Computed values

- Rb4OsO4 (space group C2/m): r2SCAN meta-GGA calculated minimum direct energy gap 0.88 eV